DFT results

monoclinic As2Te3 was studied in DFT (LDA), where its calculated widest gap in the density of states around EF equals 0.397 eV and its calculated ε(lowest unoccupied) − ε(highest occupied) equals 0.397 eV. Experiment gives it a band gap of 1.0 eV (monoclinic, 0 K).